First-principles data

| formula | space group | system | theory | remark | forward hop barrier [eV] |
|---|---|---|---|---|---|
| Ru | No. 194 | Nb solute–vacancy exchange jump into a neighboring Ru site, jump vector (1, 1, 0) in fractional coordinates, jump length 2.7 Å | DFT-PBEsol | not checked against measurements | 1.47 |
| W | No. 229 | Pd solute–vacancy exchange jump into a neighboring W site, jump vector (0.5, 0.5, 0.5) in fractional coordinates, jump length 2.74 Å | DFT-r2SCAN | not checked against measurements | 0.95 |